Simulation summary

[r2SCAN] LaVO3 in Pnma: elastic shear modulus = 73.3 GPa, elastic modulus = 194 GPa
[r2SCAN] MnFeCo2 in P4/mmm: elastic shear modulus = 125 GPa, elastic modulus = 311 GPa
[r2SCAN] Li₄InF₇ in F4̄3m: elastic shear modulus = 16 GPa, elastic modulus = 45 GPa
[r2SCAN+U] Mg2VF6 in P42/mnm: elastic shear modulus = 46 GPa, elastic modulus = 120 GPa
[r2SCAN+rVV10] Bi₄SeS₂ in R3̄m: elastic shear modulus = 18 GPa, elastic modulus = 46 GPa
[r2SCAN] Sc₃IrO in Cmcm: elastic shear modulus = 55.2 GPa, elastic modulus = 145 GPa
[r2SCAN] MgBeSe2 in I-42d: elastic shear modulus = 30 GPa, elastic modulus = 78 GPa
[r2SCAN] YB₅O₉ in P2₁/c: elastic shear modulus = 59 GPa, elastic modulus = 146 GPa
[r2SCAN+rVV10] PH₄Br in P4/nmm: elastic shear modulus = 12 GPa, elastic modulus = 30 GPa
[r2SCAN+rVV10] β-NaFeO2-type CdGeN₂: elastic shear modulus = 75 GPa, elastic modulus = 195 GPa
[r2SCAN] Mn₃Co₄Si in I4/mmm: elastic shear modulus = 127 GPa, elastic modulus = 319 GPa
[r2SCAN] Mg₂CdTeSe₂ in Cmc2₁: elastic shear modulus = 15 GPa, elastic modulus = 42 GPa
[r2SCAN+U] ScVO₃ in Pnma: elastic shear modulus = 82 GPa, elastic modulus = 217 GPa
[r2SCAN] Heusler Cu₂TiIn in Fm3̄m: elastic shear modulus = 53 GPa, elastic modulus = 141 GPa
[r2SCAN] YCo₃B₂ in P6/mmm: elastic shear modulus = 139 GPa, elastic modulus = 341 GPa
[r2SCAN] HfSbTe in Immm: elastic shear modulus = 54 GPa, elastic modulus = 132 GPa
[r2SCAN] Sc₅Bi₃ in Pnma: elastic shear modulus = 36 GPa, elastic modulus = 92 GPa
[r2SCAN+rVV10] chalcopyrite CuGaSe₂ in I4̄2d: elastic shear modulus = 32 GPa, elastic modulus = 84 GPa
[r2SCAN+rVV10] Zn₃BeSe₄ in I4̄2m: elastic shear modulus = 35 GPa, elastic modulus = 90 GPa
[r2SCAN] As₂S₅ in Fdd2: elastic shear modulus = 5 GPa, elastic modulus = 12 GPa
[r2SCAN+U] LiV₃O₃F₇ in P1: elastic shear modulus = 41 GPa, elastic modulus = 94 GPa
[PBEsol] B1 ThSe: elastic shear modulus = 30 GPa, elastic modulus = 83 GPa
[r2SCAN] Hf₃TiN₄ in Cmmm: elastic shear modulus = 171 GPa, elastic modulus = 426 GPa
[r2SCAN] Pt₅Cu₄ in I4/mmm: elastic shear modulus = 71 GPa, elastic modulus = 191 GPa